According to rVV10, C12H20CoN2O12 (C2/m) (at 1 GPa) has a length of lattice vector a of 11.74 Å, a length of lattice vector b of 9.441 Å, a unit-cell edge length c of 7.453 Å, a density of 1.782 g/cm³, a mean nearest-neighbour distance of 1.128 Å and a shortest C nearest-neighbour distance of 1.085 Å.